Computed values

With r2SCAN meta-GGA, we obtain for the (101) surface of Sn2NiY3 (Pnma) (remark: on (101), next to Y) a barrier to splitting adsorbed CH4 in r2SCAN of 0.76 eV, a barrier to splitting gaseous CH4 in r2SCAN of 0.54 eV and a transition-state energy for splitting CH4 in r2SCAN of 0.54 eV.
With r2SCAN meta-GGA, we obtain for the (11-20) surface of In4Se3S (P6_3mc) (remark: on (11−20), C next to In, H to Se) a barrier to splitting adsorbed CH4 in r2SCAN of 1.54 eV, a barrier to splitting gaseous CH4 in r2SCAN of 1.37 eV, an energy of CH4's fragments side by side in r2SCAN of 0.30 eV and a transition-state energy for splitting CH4 in r2SCAN of 1.37 eV.
With r2SCAN meta-GGA, we obtain for the (001) surface of Al4Sr10Si6O (Immm) (remark: on (001), C next to Sr, H to Si and Sr) a barrier to splitting adsorbed CH4 in r2SCAN of 1.19 eV, a barrier to splitting gaseous CH4 in r2SCAN of 1.06 eV and a transition-state energy for splitting CH4 in r2SCAN of 1.06 eV.
With r2SCAN meta-GGA, we obtain for the (01-17) surface of strontium monoxide (P-3m1) (remark: on (01−17), C next to Sr, H to O and Sr) a barrier to splitting adsorbed CH4 in r2SCAN of 0.47 eV, a barrier to splitting gaseous CH4 in r2SCAN of 0.22 eV and a transition-state energy for splitting CH4 in r2SCAN of 0.22 eV.